Simulation summary

Within GFN1-xTB (tight binding), In2GaP3 (P3m1) is found to have a compression modulus of 70 GPa.
ordered Y3Sc0.5In0.5N4 (C2/m) was studied in PET-OMat-S (machine-learned potential), where its compression modulus equals 157 GPa.
CuZnO2 (P3m1) was studied in DFT-PBEsol, where its compression modulus equals 147 GPa.
Within DFT-r2SCAN, cubic perovskite GeTiO3 is found to have a compression modulus of 198 GPa.
Ga3P2As (Imm2) (on the lattice of In3P2As) was studied in DFT-r2SCAN, where its compression modulus equals 19 GPa.
Experiment gives WSe2 (P63/mmc) a bulk modulus of 72 GPa. Within GFN1-xTB (tight binding), 3R-WSe2 (R3m) is found to have a compression modulus of 54 GPa.
When Si (Fd-3m) is measured, the bulk modulus is 98 GPa (isothermal). Within GFN1-xTB (tight binding), diamond cubic Si (Fd-3m) is found to have a compression modulus of 84 GPa.
Within MACE-MPA-0 (machine-learned potential), Nb5O12 (C2) (remark: doubtful: it relaxed to a cell whose proportions differ from the given one's by over 8%) is found to have a compression modulus of 24 GPa.